First-principles data

rhombohedral Ga3MnNb2 [R-3m] by DFT (r2SCAN) -> E_form -0.3 eV/atom
Li3VO4 [Pnma] by DFT (r2SCAN) -> elastic constant C44 45.9 GPa, elastic constant C55 37.5 GPa, elastic constant C66 33.4 GPa
rhombohedral Ca2IrSi [R3m] by r2SCAN+rVV10 -> number of electrons in occupied 5d states per Ir atom 8.4, normalized first moment of the occupied Ir 5d projected density of states about E_F -2.97 eV, number of electrons in occupied 3p states per Si atom 3.3, normalized first moment of the occupied Si 3p projected density of states about E_F -3.45 eV
orthorhombic HfNbSi [Pnma] by DFT (r2SCAN) -> lightness in the CIE L*a*b* color space 77, CIELAB a* -1, b* 3, CIELAB chroma C* 3
tetragonal Fe4Ta3Ti [P4/mmm] by DFT (r2SCAN) -> reflectivity for light of wavelength 450 nm 52 %, reflectivity for light of wavelength 550 nm 52 %, reflectivity for light of wavelength 633 nm 55 %, reflectivity for light of wavelength 650 nm 55 %
cubic MnZn6 [Fm-3m] by DFT (r2SCAN) -> lightness in the CIE L*a*b* color space 85, CIELAB a* 0.00, b* 1, CIELAB chroma C* 1
Rb3Cd2SnF9 [P-3m1] by DFT (r2SCAN) -> calculated E_g (direct) 3.44 eV, calculated band gap including spin-orbit coupling 2.51 eV
hexagonal In4Pd2Y3 [P-6] by DFT (r2SCAN) -> dip position in the reflection spectrum 440 nm, reflectivity at the bottom of the spectral dip 49 %
monoclinic Cr2CuO5 [C2/c] by r2SCAN+U -> elastic constant C11 410 GPa, elastic constant C12 131 GPa, elastic constant C13 117 GPa, elastic constant C22 288 GPa, elastic constant C23 107 GPa, elastic constant C33 245 GPa
triclinic C40H24F4N2O8Rh2 [P-1] by r2SCAN+rVV10 -> number of electrons in occupied 2p states per C atom 2.6, occupied C 2p band center relative to the valence band maximum -5.89 eV, number of electrons in occupied 2p states per O atom 4.6, occupied O 2p band center relative to the valence band maximum -5.21 eV, number of electrons in occupied 2p states per F atom 5.0, occupied F 2p band center relative to the valence band maximum -7.02 eV
tetragonal AuNiPSr [P4/nmm] by DFT (r2SCAN) -> plasma energy 4.52 eV, Fermi-surface rms average of v_F 5.71 ×10⁵ m/s, product of resistivity and mean free path 15.5 ×10⁻¹⁶ Ω m², minimum plasma frequency 1.57 eV, maximum Drude plasma frequency 5.43 eV, resistivity–mean free path product along the best axis 11.1 ×10⁻¹⁶ Ω m²
monoclinic C3Mn4Sc2Si3 [C2/c] by DFT (r2SCAN) -> calculated band gap 0.0 eV